According to RPBE//rev-vdW-DF2, IrCp(CO)2 adsorbed on Si-terminated IrSi(011) (axes b < a < c) (remark: the same calculation in rev-vdW-DF2 missed its lab check) has an adsorption energy (negative values indicate binding) of -0.33 eV and a ΔE_form (ref. Ir(s), CH4(g), H2O(g), H2(g)) of 10.36 eV.

At the rev-vdW-DF2//r2SCAN+rVV10 level, SiH2Cl2 adsorbed at the fluorinated (10-10) face of wurtzite ZnO, 11.9 F per square nanometre (0.75 intact molecules per nm²) (remark: not checked against measurements; the surface is metastable, as it has a lower form; at best metastable, as a reacted form is lower in r2SCAN+rVV10) shows an E_ads (negative for stable adsorption) of -0.38 eV.